| Compound | Symmetry | System | Method | Remark | Result |
|---|---|---|---|---|---|
| Bi4Si3O12 (100) (I-43d) contacted by Al (100) (Fm-3m) | - | - | r²SCAN+rVV10 with HSE06 band edges | this method failed a lab check: a barrier's change between two metals on one substrate | electron barrier height 2.04 eV; hole barrier height 2.79 eV |
| Al2Pt2Sr | I4/mmm, tetragonal | (104) surface | r2SCAN | - | surface formation energy 1.1 J m-2 |
| TaNi2 (001) (I4/mmm)/LaGaO3 (100) (Pnma) stack | - | - | r²SCAN+rVV10 | this method failed a lab check: work of separation | work of separation W_sep 1.91 J m-2 |
| Au (001)/scheelite-structured PbWO4 (101) | - | - | r²SCAN+rVV10 with HSE06 band edges | - | electron barrier height 2.58 eV |
| R-3m Bi4Se3(0001) on Im-3m W(110) | - | - | r²SCAN+rVV10 | - | work of separation W_sep 2.22 J m-2; shortest nearest-neighbour distance across the interface 2.49 Å; work function of Bi4Se3 minus that of W 0.235 eV |
| Sc2C (0001) (P-3m1)/Pt (111) (Fm-3m) stack | - | - | r²SCAN+rVV10 | - | work of separation W_sep 5.23 J m-2; shortest nearest-neighbour distance across the interface 2.55 Å; work function of Sc2C minus that of Pt -1.44 eV |
| Fm-3m TiN(100) on P-3m1 Hf2N2S(0001) | - | - | r²SCAN+rVV10 | this method failed a lab check: work of separation | work of separation W_sep 1.75 J m-2 |
| HfO2 (101) (P42/nmc) contacted by Mo2C (101) (Pbcn) | - | - | r²SCAN+rVV10 with HSE06 band edges | this method failed a lab check: a barrier's change between two metals on one substrate | electron barrier height 2.61 eV; hole barrier height 3.69 eV |
| LiBr (110) (Fm-3m)/CuGaS2 (103) (I-42d) junction, fit 4 | - | - | r²SCAN+rVV10 with HSE06 band edges | - | valence band offset ΔEv (positive if lower in CuGaS2) -2.64 eV; conduction band offset ΔEc (positive if lower in CuGaS2) 1.31 eV |
| V3Si (100) (Pm-3n)/TiC (100) (Fm-3m) stack | - | - | r²SCAN+rVV10 | - | work of separation W_sep 3.32 J m-2; shortest nearest-neighbour distance across the interface 2.00 Å; work function of V3Si minus that of TiC -0.243 eV |
| Fd-3m MgCu2(110) on F-43m AlAs(110) | - | - | r²SCAN+rVV10 with HSE06 band edges | this method failed a lab check: a barrier's change between two metals on one substrate | electron barrier height 0.689 eV; hole barrier height 1.29 eV |
| YOBr/GaS vdW heterojunction | - | - | r²SCAN+rVV10 | - | E_bind 11.3 meV Å⁻²; separation between the two sheets 3.51 Å; interfacial dipole step ΔV -0.0379 eV |
| Ruddlesden-Popper SnBa2O4 | - | - | r2SCAN | - | net spin moment 0.0 μB/atom |
| Fm-3m BaO(100) on Pnma CuSbS2(001) | - | - | r²SCAN+rVV10 | - | work of separation W_sep 0.798 J m-2; shortest nearest-neighbour distance across the interface 1.94 Å; interface dipole barrier -2.21 eV |
| CsPbCl3 (100) (Pm-3m) contacted by Al (100) (Fm-3m) | - | - | r²SCAN+rVV10 with HSE06 band edges | this method failed a lab check: a barrier's change between two metals on one substrate | hole barrier height 0.795 eV |
| NbAs2 (001) (C2/m)/AgScSe2 (10-10) (P-3m1) stack | - | - | r²SCAN+rVV10 | - | shortest nearest-neighbour distance across the interface 2.60 Å; interface dipole barrier -1.29 eV |
| ThN (100) (Fm-3m)/Ga2AsP (001) (P-4m2) [zincblende (100)] stack | - | - | r²SCAN+rVV10 | this method failed a lab check: work of separation | work of separation W_sep 1.99 J m-2 |
| Fm-3m PbSe(111) on R-3m MgAl2Se4(0001) | - | - | r²SCAN+rVV10 with HSE06 band edges | - | valence band offset ΔEv (positive if lower in MgAl2Se4) 1.42 eV; conduction band offset ΔEc (positive if lower in MgAl2Se4) -0.227 eV |
| Rb2PtC2 (10-10) (P-3m1)/SrO (100) (Fm-3m) junction | - | - | r²SCAN+rVV10 with HSE06 band edges | - | valence band offset ΔEv (positive if lower in SrO) 2.49 eV; conduction band offset ΔEc (positive if lower in SrO) -0.799 eV |
| stack of two Ti2PTe2 monolayers | - | - | r²SCAN+rVV10 | this method failed a lab check: work of separation | ideal work of separation 0.361 J m-2 |
| R3m GeTe(11-20) on Pm-3m BaZrO3(110), fit 2 | - | - | r²SCAN+rVV10 with HSE06 band edges | - | valence band offset ΔEv (positive if lower in BaZrO3) 3.79 eV; conduction band offset ΔEc (positive if lower in BaZrO3) -0.186 eV |
| I-42d SiO2(110) on R-3c GaF3(01-12), fit 2 | - | - | r²SCAN+rVV10 | - | work of separation W_sep 2.21 J m-2; shortest nearest-neighbour distance across the interface 1.64 Å; interface dipole barrier -0.457 eV |
| I4/mmm Y2BiO2(001) on Fm-3m Cu(100), fit 2 | - | - | r²SCAN+rVV10 | - | work of separation W_sep 2.71 J m-2; shortest nearest-neighbour distance across the interface 2.72 Å; work function of Y2BiO2 minus that of Cu -0.417 eV |
| Fm-3m Ar(111) on Pn-3m SiC2N4(111) | - | - | r²SCAN+rVV10 | - | shortest nearest-neighbour distance across the interface 3.29 Å; interface dipole barrier -0.178 eV |